Calculated properties

Compound; Space group; Case; Functional; Remark; Result; measured
ZnHg₃MgTe₅; #160; -; r2SCAN+D3(BJ)-ATM; doubtful: the gap is so narrow that the bands may be inverted; reciprocal of the direction-averaged inverse hole effective mass 0.072 m_e; -
PbMoO₄; #198; -; HSE06 hybrid DFT; -; computed VBM–CBM gap 5.36 eV; -
InTlNa₂Cl₄; #10; -; MACE-MPA-0 (machine-learned potential); -; ΔHf -1.45 eV/atom; -
Ga₂Sc₃N₅; #12; -; GGA-PBEsol; -; ⟨dNN⟩ (Ga site, 6-fold coordination) 2.167 Å; -
In₃Al₃P₄As₂; #156; -; PET-OMAD-S (machine-learned potential); -; incompressibility 68 GPa; -
Li₃NaB₂F₁₀; #12; (001) in-plane biaxial strain of +1%; HISS; -; "computed direct gap Eg,dir 10.84 eV; elastic strain energy 0.614 meV/atom; average in-plane normal stress (+ tensile, − compressive) 0.874 GPa"; -
Tl₂LaRbI₆; #146; -; revM06; doubtful: it relaxed to a cell whose proportions differ from the given one's by over 8%; average volume per atom 50.3 Å³ per atom; -
Mo₃Ge; #123; -; HSE06 hybrid DFT; -; ΔHf 0.13 eV/atom; Mo3Ge (Pm-3n): formation enthalpy = -21 kJ/mol
Nb₅Ta; #12; -; r2SCAN meta-GGA; -; ⟨dNN⟩ (Ta site, 14-fold coordination) 3.047 Å; -
LaAu2Zn2B; P4/mmm; -; GGA-PBEsol; doubtful; c-axis resistivity–mean free path product 34.29 10⁻¹⁶ Ω m²; -
Ba₄SbSe₂Br; #139; -; HISS; -; computed VBM–CBM gap 1.28 eV; -
Mo₃Ti₅; #229; -; r2SCAN meta-GGA; -; average volume per atom 16.0 Å³ per atom; -
CuYOTe; #129; -; HISS; -; "computed direct gap Eg,dir 3.043 eV; isotropic shear modulus μ (Hill approximation) 37.44 GPa; Young's modulus (Voigt–Reuss–Hill average) 97.27 GPa; elastic constant C11 171.8 GPa; elastic constant C12 42.05 GPa; elastic constant C13 49.43 GPa"; -
Cu₂AuAg₅; #139; -; r2SCAN+SOC; -; ΔHf 0.05 eV/atom; -
LiNbO3-type TiMgO₃; -; -; rSCAN; -; reciprocal of the direction-averaged inverse hole effective mass 1.917 m_e; -
C; Fd-3m; +1.2% uniaxial strain along [111]; DD-r2SCANH; -; computed direct gap Eg,dir 6.923 eV; unstrained C (diamond, Fd-3m): smallest direct gap = 7.3 eV (Γ25'v to Γ15c)
AlAu; #62; -; GGA-PBEsol; -; average volume per atom 17.0 Å³ per atom; -
Zn₃Ta; #187; -; GGA-PBEsol; -; average volume per atom 15.2 Å³ per atom; -
Ba3InN3; P63/m; -; HSE06 hybrid DFT; -; computed direct gap Eg,dir 1.194 eV; -
ZnCd₃STe₃; #160; +3% (11-20) biaxial strain, out-of-plane dimension fixed; GGA-PBEsol; -; "elastic strain energy 17.02 meV/atom; average in-plane normal stress (+ tensile, − compressive) 2.831 GPa"; -
AlY₂N₃; #71; (010) in-plane biaxial strain of +0.8%; GGA-PBEsol; doubtful; "mean electronic dielectric constant ε∞ 9.260; mean long-wavelength refractive index 3.043"; -
AlIn₃PAs₃; #25; at p = 2 GPa; HSE06 hybrid DFT; -; computed direct gap Eg,dir 1.200 eV; -
weberite-type TaLa₃O₇; #63; -1% uniaxial strain parallel to [100]; N12; -; computed direct gap Eg,dir 3.675 eV; unstrained TaLa3O7 (orthorhombic weberite, Cmcm): band gap = 4.6 eV
In₂Ag₂SeS₃; #5; (001) in-plane biaxial strain of +0.5%; GW (G₀W₀@PBE); -; computed direct gap Eg,dir 0.998 eV; -